Calculated properties

* TlNO2 [P3121]: rSCAN electron band mass 1.05 mₑ
* Bi2NaO6Ru [P2_1/c, monoclinic]: HSE06 (remark: not the ground state) largest on-site spin moment 1.794 Bohr magnetons
* AlAs5B2Ga2 [Cm, monoclinic]: HSE06 volume per atom 18.8 A^3/atom
* NbNi4P2 [P4_2/mnm, tetragonal], (001) slab, 3.5 Å thin film: r²SCAN mean nearest-neighbor separation 2.284 angstrom, film thickness (nucleus to nucleus) 2.014 angstrom, shortest interatomic distance 2.239 angstrom